Relaxed structures from a DFT study of interstitial Ti at the 90° Shockley partial in Si (Fd-3m)

They can include metastable forms and reference structures, such as a clean host or a free molecule. Learned potentials proposed many of the starting structures, and made any amorphous part.

The defect in the dipole's cell (Si576Ti, charge +2, net moment 2 μB), relaxed in r2SCAN:
577
Lattice="18.8433 -18.9121 -0.0004 21.0148 18.9121 -0.0003 0 0 15.3992" pbc="T T T"
Si 16.46 -12.984 0.045
Si 23.083 -12.993 0.044
Si 18.677 -12.2 0.039
Si 25.256 -12.159 0.036
Si 11.933 -9.832 0.03
Si 9.706 -5.784 0.047
Si 30.792 3.443 0.025
Si 30.726 5.84 0.039
Si 32.965 6.684 0.041
Si 26.256 9.059 0.004
Si 28.493 9.863 0.031
Si 15.17 12.171 0.035
Si 21.755 12.212 0.041
Si 17.345 12.999 0.044
Si 23.97 12.998 0.05
Si 21.011 -16.153 0.103
Si 16.574 -15.343 0.091
Si 7.475 -6.65 0.052
Si 9.695 -3.368 0.068
Si 31.768 -2.875 0.131
Si 5.069 -2.748 0.11
Si 35.377 2.755 0.086
Si 8.647 2.897 0.128
Si 4.344 3.568 0.102
Si 17.248 15.351 0.098
Si 23.873 15.358 0.095
Si 19.424 16.159 0.104
Si 37.961 -0.395 0.192
Si 2.484 0.402 0.196
Si 35.705 0.402 0.248
Si 4.741 -0.393 0.263
Si 31.34 -0.566 0.501
Si 9.09 0.619 0.533
Si 29.03 -0.721 1.423
Si 11.359 0.629 1.422
Si 15.74 -0.394 1.688
Si 18.002 0.397 1.75
Si 24.646 0.399 1.689
Si 26.361 -5.941 1.845
Si 26.399 -3.603 1.809
Si 13.146 -3.471 1.823
Si 19.891 -3.543 1.825
Si 28.628 -2.98 1.814
Si 15.446 -2.74 1.817
Si 22.126 -2.741 1.815
Si 22.389 -0.392 1.751
Ti 29.607 1.706 1.755
Si 18.282 2.746 1.812
Si 24.947 2.738 1.815
Si 11.775 2.911 1.782
Si 27.241 3.488 1.823
Si 13.99 3.597 1.799
Si 20.517 3.553 1.823
Si 14.052 5.936 1.84
Si 15.295 -9.83 1.928
Si 21.943 -9.847 1.917
Si 28.519 -9.797 1.864
Si 17.528 -9.052 1.917
Si 24.14 -9.044 1.907
Si 30.738 -6.786 1.86
Si 17.556 -6.689 1.874
Si 24.154 -6.701 1.866
Si 13.084 -5.851 1.878
Si 19.789 -5.902 1.865
Si 20.627 5.911 1.865
Si 27.344 5.872 1.886
Si 16.257 6.706 1.863
Si 22.859 6.704 1.874
Si 9.686 6.798 1.859
Si 16.28 9.05 1.905
Si 22.897 9.067 1.917
Si 11.903 9.809 1.864
Si 25.128 9.85 1.93
Si 18.477 9.854 1.916
Si 17.702 -16.144 2.025
Si 19.9 -15.349 2.02
Si 13.096 -12.988 1.979
Si 19.787 -12.994 1.971
Si 15.332 -12.2 1.967
Si 21.985 -12.2 1.963
Si 10.816 -9.019 1.958
Si 10.827 -6.615 1.96
Si 32.915 -5.976 1.962
Si 6.318 -5.884 1.983
Si 32.858 -3.639 2.038
Si 6.246 -3.512 2.022
Si 34.995 -2.765 2.033
Si 8.466 -2.647 2.03
Si 5.44 2.768 2.038
Si 34.26 3.56 2.013
Si 7.568 3.66 2.041
Si 7.507 5.992 1.967
Si 29.596 6.642 1.957
Si 29.61 9.047 1.958
Si 18.443 12.208 1.963
Si 25.107 12.221 1.969
Si 20.641 13.002 1.972
Si 20.538 15.358 2.021
Si 22.735 16.151 2.028
Si 1.416 -0.402 2.115
Si 39.024 0.409 2.113
Si 32.047 2.685 2.052
Si 34.649 -0.418 2.197
Si 5.807 0.421 2.211
Si 8.087 -0.31 2.393
Si 32.357 0.316 2.396
Si 12.372 -0.303 3.417
Si 27.947 0.267 3.494
Si 25.676 -0.413 3.604
Si 14.666 0.407 3.588
Si 16.546 -3.539 3.748
Si 23.182 -3.541 3.747
Si 18.807 -2.752 3.746
Si 25.403 -2.759 3.731
Si 12.024 -2.644 3.74
Si 19.073 -0.4 3.682
Si 21.327 0.409 3.686
Si 14.995 2.75 3.716
Si 21.601 2.759 3.745
Si 17.217 3.541 3.74
Si 23.862 3.554 3.749
Si 10.773 3.758 3.733
Si 18.636 -9.841 3.847
Si 25.223 -9.827 3.837
Si 20.852 -9.052 3.837
Si 27.421 -9.054 3.792
Si 14.194 -6.666 3.808
Si 20.876 -6.694 3.796
Si 27.421 -6.734 3.776
Si 29.643 -6.066 3.778
Si 16.449 -5.902 3.794
Si 23.091 -5.896 3.787
Si 29.66 -3.761 3.769
Si 28.322 2.64 3.8
Si 17.322 5.898 3.783
Si 23.966 5.915 3.794
Si 10.779 6.063 3.772
Si 12.998 6.74 3.77
Si 19.536 6.701 3.794
Si 26.219 6.682 3.811
Si 13.001 9.061 3.791
Si 19.57 9.059 3.836
Si 26.255 9.064 3.85
Si 15.196 9.839 3.833
Si 21.784 9.852 3.847
Si 16.572 -15.343 3.942
Si 16.459 -12.985 3.9
Si 23.083 -12.993 3.895
Si 18.676 -12.201 3.89
Si 25.256 -12.16 3.886
Si 11.926 -9.845 3.883
Si 14.168 -9.048 3.85
Si 7.475 -6.65 3.902
Si 9.706 -5.784 3.897
Si 9.695 -3.368 3.918
Si 30.739 3.378 3.929
Si 30.711 5.801 3.887
Si 32.95 6.664 3.904
Si 28.493 9.863 3.883
Si 15.168 12.175 3.883
Si 21.755 12.212 3.891
Si 17.343 13 3.893
Si 23.97 12.998 3.9
Si 23.873 15.358 3.945
Si 21.01 -16.153 3.954
Si 31.78 -2.877 3.974
Si 5.069 -2.748 3.96
Si 37.952 -0.396 4.042
Si 2.484 0.402 4.046
Si 35.375 2.756 3.97
Si 8.648 2.897 3.978
Si 4.343 3.567 3.952
Si 17.247 15.353 3.953
Si 19.423 16.16 3.953
Si 4.741 -0.393 4.113
Si 35.692 0.401 4.111
Si 31.322 -0.598 4.385
Si 9.09 0.619 4.383
Si 29.061 -0.631 5.3
Si 11.36 0.629 5.272
Si 15.74 -0.394 5.538
Si 22.391 -0.39 5.609
Si 18.001 0.397 5.601
Si 24.647 0.404 5.563
Si 11.775 2.911 5.632
Si 13.99 3.597 5.649
Si 28.519 -9.8 5.715
Si 30.739 -6.793 5.715
Si 17.555 -6.691 5.725
Si 24.159 -6.698 5.717
Si 13.084 -5.851 5.728
Si 19.788 -5.902 5.716
Si 26.365 -5.931 5.696
Si 26.423 -3.593 5.661
Si 13.147 -3.471 5.672
Si 19.89 -3.543 5.676
Si 28.64 -2.912 5.656
Si 15.446 -2.74 5.667
Si 22.125 -2.739 5.669
Si 18.282 2.746 5.662
Si 24.953 2.748 5.669
Si 27.245 3.511 5.729
Si 20.517 3.553 5.674
Si 14.052 5.936 5.69
Si 20.628 5.911 5.714
Si 27.338 5.888 5.733
Si 16.257 6.706 5.712
Si 22.86 6.704 5.725
Si 9.685 6.797 5.709
Si 11.903 9.804 5.715
Si 13.094 -13.012 5.833
Si 19.787 -12.993 5.822
Si 15.322 -12.206 5.818
Si 21.985 -12.199 5.813
Si 15.294 -9.835 5.779
Si 21.945 -9.846 5.767
Si 17.526 -9.054 5.767
Si 10.815 -9.02 5.809
Si 24.141 -9.041 5.757
Si 10.827 -6.616 5.81
Si 32.914 -5.977 5.813
Si 6.319 -5.885 5.833
Si 7.507 5.991 5.817
Si 29.6 6.633 5.811
Si 29.612 9.04 5.806
Si 16.28 9.051 5.754
Si 22.897 9.066 5.767
Si 25.128 9.849 5.78
Si 18.476 9.855 5.766
Si 18.442 12.209 5.813
Si 25.107 12.22 5.819
Si 20.64 13.002 5.822
Si 17.7 -16.143 5.877
Si 19.898 -15.348 5.869
Si 32.859 -3.643 5.89
Si 6.246 -3.513 5.872
Si 34.993 -2.763 5.888
Si 8.466 -2.648 5.88
Si 31.974 2.641 5.884
Si 5.44 2.767 5.888
Si 34.189 3.53 5.869
Si 7.568 3.66 5.89
Si 20.537 15.358 5.871
Si 22.734 16.151 5.877
Si 1.413 -0.402 5.963
Si 39.019 0.409 5.962
Si 34.627 -0.418 6.058
Si 5.807 0.421 6.061
Si 8.087 -0.311 6.243
Si 32.345 0.309 6.246
Si 12.373 -0.303 7.267
Si 28.038 0.309 7.287
Si 25.745 -0.403 7.447
Si 14.666 0.407 7.439
Si 19.073 -0.399 7.535
Si 21.326 0.41 7.54
Si 27.42 -9.053 7.641
Si 20.88 -6.691 7.645
Si 27.422 -6.733 7.624
Si 29.642 -6.06 7.626
Si 16.45 -5.9 7.644
Si 23.095 -5.89 7.636
Si 29.653 -3.756 7.599
Si 16.547 -3.538 7.598
Si 23.195 -3.534 7.595
Si 18.807 -2.75 7.597
Si 25.416 -2.745 7.575
Si 12.024 -2.645 7.589
Si 28.411 2.647 7.601
Si 14.996 2.751 7.566
Si 21.601 2.76 7.596
Si 17.218 3.542 7.59
Si 23.862 3.554 7.603
Si 10.773 3.758 7.583
Si 17.321 5.899 7.633
Si 23.967 5.915 7.645
Si 10.778 6.063 7.622
Si 12.997 6.739 7.62
Si 19.536 6.701 7.644
Si 13.001 9.059 7.643
Si 16.458 -12.987 7.748
Si 23.083 -12.993 7.744
Si 18.674 -12.2 7.739
Si 25.255 -12.16 7.736
Si 11.931 -9.843 7.732
Si 18.638 -9.841 7.697
Si 25.224 -9.827 7.686
Si 14.17 -9.044 7.699
Si 20.852 -9.049 7.687
Si 14.196 -6.664 7.658
Si 9.706 -5.784 7.747
Si 30.724 5.801 7.744
Si 26.219 6.685 7.666
Si 19.57 9.059 7.686
Si 26.255 9.065 7.701
Si 15.196 9.837 7.683
Si 21.784 9.852 7.697
Si 28.495 9.86 7.731
Si 15.169 12.172 7.733
Si 21.754 12.212 7.741
Si 17.343 13 7.744
Si 23.969 12.998 7.749
Si 21.01 -16.153 7.803
Si 16.561 -15.346 7.791
Si 7.476 -6.652 7.751
Si 9.695 -3.369 7.768
Si 31.777 -2.889 7.829
Si 5.068 -2.748 7.809
Si 35.366 2.757 7.806
Si 8.647 2.897 7.828
Si 30.735 3.387 7.763
Si 4.343 3.567 7.801
Si 32.953 6.671 7.75
Si 17.247 15.352 7.803
Si 23.872 15.358 7.794
Si 19.422 16.16 7.804
Si 37.95 -0.395 7.893
Si 2.483 0.402 7.894
Si 4.74 -0.393 7.961
Si 35.693 0.402 7.957
Si 31.333 -0.613 8.235
Si 9.09 0.619 8.233
Si 29.066 -0.624 9.134
Si 11.359 0.629 9.122
Si 15.741 -0.394 9.389
Si 24.673 0.404 9.395
Si 26.367 -5.928 9.543
Si 26.429 -3.59 9.505
Si 13.147 -3.47 9.522
Si 19.895 -3.541 9.525
Si 28.643 -2.904 9.492
Si 15.447 -2.739 9.517
Si 22.131 -2.736 9.516
Si 22.41 -0.388 9.453
Si 18.002 0.397 9.453
Si 18.282 2.746 9.512
Si 24.971 2.748 9.515
Si 11.775 2.911 9.482
Si 27.269 3.488 9.519
Si 13.989 3.597 9.499
Si 20.517 3.553 9.524
Si 14.052 5.935 9.541
Si 15.296 -9.834 9.628
Si 21.946 -9.845 9.616
Si 28.519 -9.799 9.564
Si 17.527 -9.052 9.616
Si 24.142 -9.04 9.606
Si 30.738 -6.789 9.562
Si 17.558 -6.689 9.574
Si 24.161 -6.696 9.565
Si 13.085 -5.851 9.578
Si 19.79 -5.9 9.565
Si 20.627 5.912 9.565
Si 27.342 5.868 9.578
Si 16.256 6.707 9.562
Si 22.86 6.704 9.575
Si 9.685 6.797 9.559
Si 16.279 9.052 9.605
Si 22.897 9.066 9.617
Si 11.902 9.807 9.565
Si 18.476 9.854 9.616
Si 25.127 9.852 9.63
Si 17.701 -16.143 9.722
Si 19.898 -15.348 9.718
Si 13.098 -13.011 9.678
Si 19.788 -12.993 9.67
Si 15.324 -12.204 9.666
Si 21.985 -12.199 9.662
Si 10.816 -9.019 9.657
Si 10.827 -6.615 9.659
Si 32.917 -5.984 9.665
Si 6.318 -5.885 9.681
Si 32.863 -3.653 9.738
Si 6.246 -3.513 9.721
Si 34.991 -2.76 9.736
Si 8.466 -2.648 9.729
Si 31.972 2.66 9.721
Si 5.438 2.767 9.738
Si 34.189 3.53 9.714
Si 7.567 3.66 9.74
Si 7.507 5.991 9.667
Si 29.598 6.636 9.654
Si 29.612 9.04 9.656
Si 18.442 12.207 9.662
Si 25.107 12.222 9.669
Si 20.64 13.002 9.671
Si 20.537 15.357 9.72
Si 22.734 16.15 9.727
Si 1.415 -0.402 9.812
Si 39.024 0.41 9.808
Si 34.628 -0.414 9.905
Si 5.806 0.421 9.91
Si 8.086 -0.311 10.092
Si 32.35 0.325 10.083
Si 12.371 -0.303 11.117
Si 28.049 0.31 11.127
Si 25.755 -0.401 11.292
Si 14.664 0.408 11.288
Si 29.652 -3.747 11.44
Si 16.549 -3.537 11.448
Si 23.198 -3.532 11.443
Si 18.811 -2.749 11.446
Si 25.42 -2.742 11.419
Si 12.023 -2.644 11.439
Si 19.081 -0.399 11.383
Si 21.34 0.409 11.385
Si 28.417 2.649 11.418
Si 14.995 2.751 11.416
Si 21.604 2.759 11.445
Si 17.217 3.543 11.44
Si 23.864 3.552 11.44
Si 10.773 3.758 11.432
Si 18.639 -9.839 11.546
Si 25.224 -9.826 11.536
Si 27.421 -9.051 11.491
Si 14.172 -9.042 11.547
Si 20.854 -9.048 11.536
Si 14.198 -6.662 11.507
Si 20.882 -6.69 11.494
Si 27.423 -6.731 11.471
Si 29.642 -6.053 11.474
Si 16.452 -5.899 11.493
Si 23.097 -5.888 11.484
Si 17.321 5.899 11.482
Si 23.968 5.914 11.494
Si 10.778 6.063 11.472
Si 12.997 6.74 11.47
Si 19.536 6.701 11.494
Si 26.221 6.685 11.502
Si 13.001 9.06 11.492
Si 19.57 9.059 11.536
Si 26.255 9.065 11.549
Si 15.196 9.837 11.536
Si 21.784 9.852 11.547
Si 16.568 -15.343 11.639
Si 16.462 -12.985 11.595
Si 23.083 -12.992 11.594
Si 18.676 -12.199 11.589
Si 25.256 -12.159 11.586
Si 11.933 -9.84 11.58
Si 7.476 -6.65 11.601
Si 9.706 -5.783 11.596
Si 9.695 -3.368 11.617
Si 35.374 2.759 11.646
Si 30.739 3.394 11.604
Si 30.726 5.807 11.588
Si 32.956 6.674 11.594
Si 28.494 9.864 11.578
Si 15.169 12.172 11.587
Si 21.755 12.212 11.59
Si 17.343 13 11.593
Si 23.97 12.997 11.6
Si 17.246 15.351 11.649
Si 23.873 15.357 11.645
Si 21.009 -16.153 11.652
Si 31.78 -2.889 11.673
Si 5.068 -2.749 11.659
Si 37.957 -0.395 11.739
Si 2.484 0.402 11.744
Si 8.647 2.897 11.677
Si 4.342 3.568 11.652
Si 19.422 16.16 11.653
Si 4.741 -0.393 11.812
Si 35.705 0.406 11.797
Si 31.351 -0.609 12.072
Si 9.089 0.619 12.083
Si 29.087 -0.62 12.973
Si 11.358 0.629 12.972
Si 15.74 -0.394 13.237
Si 24.684 0.4 13.243
Si 28.641 -2.897 13.337
Si 22.414 -0.39 13.306
Si 18.001 0.397 13.298
Si 11.775 2.911 13.332
Si 27.245 3.513 13.301
Si 13.989 3.597 13.349
Si 28.519 -9.798 13.413
Si 30.738 -6.787 13.409
Si 17.558 -6.688 13.423
Si 24.161 -6.695 13.414
Si 19.791 -5.9 13.414
Si 26.367 -5.926 13.391
Si 13.085 -5.849 13.427
Si 26.428 -3.588 13.351
Si 13.147 -3.47 13.372
Si 19.896 -3.541 13.375
Si 15.447 -2.739 13.366
Si 22.132 -2.738 13.364
Si 18.282 2.746 13.361
Si 24.955 2.746 13.364
Si 20.517 3.553 13.372
Si 14.052 5.935 13.39
Si 20.628 5.911 13.414
Si 27.341 5.889 13.427
Si 16.257 6.705 13.412
Si 22.86 6.704 13.423
Si 9.685 6.798 13.408
Si 11.903 9.808 13.414
Si 13.1 -13.005 13.523
Si 19.788 -12.993 13.52
Si 15.328 -12.201 13.513
Si 21.986 -12.198 13.512
Si 15.297 -9.831 13.476
Si 21.946 -9.844 13.466
Si 17.529 -9.051 13.465
Si 10.817 -9.016 13.504
Si 24.142 -9.039 13.455
Si 10.828 -6.612 13.509
Si 32.915 -5.978 13.518
Si 6.318 -5.885 13.532
Si 31.991 2.656 13.549
Si 7.507 5.991 13.517
Si 29.601 6.646 13.494
Si 16.28 9.05 13.455
Si 29.612 9.049 13.505
Si 22.897 9.066 13.467
Si 25.129 9.847 13.481
Si 18.477 9.854 13.466
Si 18.443 12.207 13.511
Si 25.108 12.218 13.52
Si 20.64 13.002 13.521
Si 17.702 -16.143 13.571
Si 19.899 -15.348 13.569
Si 32.857 -3.642 13.591
Si 6.246 -3.513 13.571
Si 34.992 -2.762 13.584
Si 8.466 -2.648 13.579
Si 5.439 2.767 13.587
Si 34.205 3.537 13.554
Si 7.568 3.66 13.59
Si 20.537 15.358 13.569
Si 22.734 16.151 13.577
Si 1.417 -0.401 13.663
Si 34.648 -0.414 13.744
Si 39.024 0.41 13.658
Si 5.806 0.421 13.76
Si 8.086 -0.311 13.943
Si 32.378 0.327 13.915
Si 12.372 -0.303 14.966
Si 28.049 0.305 14.961
Si 14.666 0.407 15.137
Si 19.074 -0.399 15.229
Si 25.744 -0.404 15.157
Si 21.328 0.409 15.229
Si 28.344 2.702 15.22
Si 27.421 -9.051 15.34
Si 20.88 -6.691 15.344
Si 27.421 -6.73 15.32
Si 29.642 -6.055 15.323
Si 16.452 -5.899 15.343
Si 23.096 -5.891 15.334
Si 29.648 -3.747 15.282
Si 16.548 -3.537 15.297
Si 23.193 -3.534 15.294
Si 18.808 -2.75 15.294
Si 25.418 -2.748 15.268
Si 12.024 -2.644 15.289
Si 14.996 2.75 15.266
Si 21.601 2.759 15.294
Si 17.217 3.541 15.29
Si 23.861 3.554 15.294
Si 10.773 3.758 15.282
Si 17.322 5.898 15.332
Si 23.966 5.915 15.344
Si 10.778 6.063 15.321
Si 12.997 6.74 15.32
Si 19.536 6.701 15.343
Si 13.001 9.061 15.341
Si 18.638 -9.84 15.396
Si 25.224 -9.826 15.385
Si 14.174 -9.041 15.397
Si 20.853 -9.049 15.386
Si 14.197 -6.66 15.356
Si 26.221 6.675 15.362
Si 19.57 9.059 15.386
Si 15.197 9.836 15.384
Si 21.785 9.852 15.397
